DFT (r2SCAN) gives the (1 0 0) surface of Zn6SeTe5 (C2, No. 5) (12.7 Å film) an electron affinity (EA) of 3.34 eV.

DFT-LDA gives a free-standing 2D crystal of HfSn2SSe5 (Cm, No. 8) (1 layer) an electron affinity (EA) of 5.75 eV.

DFT-LDA predicts that the (110) surface of AgCu3O2 (Cmce) (8.7 Å film) has an electron affinity (EA) of 5.60 eV.

Experiment gives Y2O3 (Ia-3) an electron affinity of 1.84 eV. PBE0@PBE predicts that the (0001) surface of yttrium sesquioxide (R-3c, No. 167) (7.5 Å film) has an electron affinity (EA) of 0.81 eV.

optB88-vdW gives the (1 1 0) surface of GeSiO4 (C2221, No. 20) (5.1 Å film) an electron affinity (EA) of 4.44 eV.

r²SCAN+D4 gives the (1 1 0) surface of B3 beryllium telluride (13.9 Å film) an electron affinity (EA) of 3.53 eV.

rSCAN predicts that the (1 0 0) surface of cristobalite-type germanium(IV) oxide (P41212, No. 92) (9.9 Å film) has an electron affinity (EA) of 5.16 eV.

vdW-DF predicts that a free-standing 2D crystal of SnSb2Te4 has an electron affinity (EA) of 4.19 eV.

In experiments on In2O3 (Ia-3), the electron affinity is 4.5 eV. r²SCAN+rVV10 predicts that the (0001) surface of corundum-type diindium trioxide (R-3c, No. 167) (7.4 Å film) has an electron affinity (EA) of 4.70 eV.

When AlN (phase not stated) is measured, the electron affinity is 1.9 eV (clean surface, approximate). DFT-LDA predicts that the (110) surface of AlN (F-43m) (12.4 Å film) has an electron affinity (EA) of 3.30 eV.

In the lab, Al2O3 (phase not stated) shows an electron affinity of 1.35 eV. PBE0@PBE predicts that the (1 0 0) surface of θ-aluminum(III) oxide (17.4 Å film) has an electron affinity (EA) of 1.83 eV.

HSE03 gives the (11-20) surface of Pb5S2Se2Te (R-3m, No. 166) (8.6 Å film) an electron affinity (EA) of 3.44 eV.